Calculated properties

HSE06 on r2SCAN+rVV10 geometries run on m-ZrO2 (001) slab in vacuum (P21/c, 4 cation layers), in-plane lattice constants optimized, areas taken before relaxation, unpassivated (remark: not checked against measurements; the film left that phase as it relaxed, and what it became depends on the search; the k-mesh can miss a band edge) finished: IP (average of both sides) = 9.13 eV, electron affinity χ (two-surface average) = 3.28 eV, calculated band gap (counting any surface states) = 5.85 eV
one-shot HSE06 on r2SCAN+rVV10 orbitals and geometries run on free-standing α-Al2O3(11-20) slab (corundum, R-3c) with 6 cation layers, indexed with a = 4.8 Å, b = 4.8 Å, c = 13.0 Å, coverage of 2 HF per 36 Å² on each surface (remark: this method missed its lab check; sensitive to the arrangement of H; the k-mesh can miss a band edge) finished: ionization energy (IE) from the bulk VBM to the mean vacuum level of the two faces = 8.88 eV
r2SCAN+rVV10 run on m-HfO2 (001) slab in vacuum (P21/c, 3 cation layers), without adsorbed species (remark: the same calculation in HSE06 missed its lab check; it may have no barrier to the lower form; only metastable; the k-mesh can miss a band edge) finished: ionization energy from the bulk VBM at the surface with the higher vacuum level = 7.85 eV, bulk-based ionization potential (IP) of the surface with lower E_vac = 7.62 eV
one-shot HSE06 on r2SCAN+rVV10 orbitals and geometries run on m-Hf0.5Zr0.5O2 (111) slab in vacuum (P21/c, 8 cation layers), Hf and Zr ordered on alternating planes, unpassivated (remark: not checked against measurements; the k-mesh can miss a band edge) finished: IP (average of both sides) = 7.88 eV, electron affinity χ (two-surface average) = 2.53 eV, calculated band gap (counting any surface states) = 5.36 eV
HSE06 on r2SCAN+rVV10 geometries run on free-standing brookite TiO2(100) slab with 6 cation layers, indexed with a = 9.2 Å, b = 5.4 Å, c = 5.1 Å, coverage of 1 H2O per 28 Å² on each surface (remark: this method missed its lab check; sensitive to the arrangement of H; the k-mesh can miss a band edge) finished: ionization energy (IE) from the bulk VBM to the mean vacuum level of the two faces = 8.19 eV
one-shot HSE06 on r2SCAN+rVV10 orbitals and geometries run on a free-standing (001) film of 6 cation layers cut from polar orthorhombic (Pca21) HfO2, polar axis c, 1×2 cell, with 2 × (OH⁻ added on the positive face and H⁺ added on the negative face), doped with 1 Ti for Hf per 52 Å² cell, dopants in the outermost cation layer at the polarization's positive face (remark: not checked against measurements; sensitive to the arrangement of H; the k-mesh can miss a band edge) finished: ionisation energy of the positively polarised face = 7.58 eV, ionisation energy I of the surface with negative bound charge = 6.61 eV, electron affinity χ of the positively poled surface = 2.35 eV, P− surface electron affinity = 1.38 eV, calculated band gap (counting any surface states) = 5.23 eV
one-shot HSE06 on r2SCAN+rVV10 orbitals and geometries run on β-Ga2O3(001) slab in vacuum (6 cation layers, bulk space group C2/m), indexed using lattice parameters 12.2, 3.0 and 5.8 Å, applied biaxial strain of -2%, nothing adsorbed (remark: not checked against measurements; the k-mesh can miss a band edge) finished: IP (average of both sides) = 7.96 eV, electron affinity χ (two-surface average) = 5.29 eV, calculated band gap (counting any surface states) = 2.66 eV
r2SCAN+rVV10 run on freestanding (100)-oriented Hf0.5Zr0.5O2 thin film 6 cation layers thick, cut from the ferroelectric orthorhombic Pca2_1 phase, polar axis c, Hf and Zr in alternate planes, 1×2 cell, bare, doped with 1 Ti for Hf per 51 Å² cell, dopants in the outermost cation layer at the face with the lower vacuum level before doping (remark: not checked against measurements; the k-mesh can miss a band edge) finished: ionisation energy (face with the higher vacuum level before doping) = 7.59 eV, ionisation energy (face with the lower vacuum level before doping) = 8.24 eV, electron affinity (face with the higher vacuum level before doping) = 3.59 eV, electron affinity (face with the lower vacuum level before doping) = 4.24 eV, calculated band gap (counting any surface states) = 3.99 eV
one-shot HSE06 on r2SCAN+rVV10 orbitals and geometries run on t-HfO2 (101) slab in vacuum (P42/nmc, 6 cation layers), planes indexed in a 3.6 Å × 3.6 Å × 5.2 Å cell, no surface passivation, 2 substitutional La (Hf site, 2nd cation layer) and 1 vacant O site per 45 Å² cell (remark: not checked against measurements; the doped film is only metastable; the k-mesh can miss a band edge) finished: ionization energy (IE) on the side nearer the dopant atoms = 6.53 eV, IE (face away from the dopants) = 7.90 eV, electron affinity of the surface near the dopants = 1.78 eV, electron affinity of the far surface = 3.15 eV, calculated band gap (counting any surface states) = 4.75 eV
one-shot HSE06 on r2SCAN+rVV10 orbitals and geometries run on substrate-free film of 2 cation layers cut parallel to (0001) from a wurtzite-type AlN crystal (P63mc), 2×2 in-plane cell, positive termination decorated with F⁻ and negative termination with H⁺, 3 of each per 33 Å² (remark: not checked against measurements; sensitive to the arrangement of H; the k-mesh can miss a band edge) finished: ionisation energy of the positively polarised face = 9.30 eV, ionisation energy I of the surface with negative bound charge = 4.89 eV, electron affinity χ of the positively poled surface = 5.28 eV, P− surface electron affinity = 0.87 eV, calculated band gap (counting any surface states) = 4.02 eV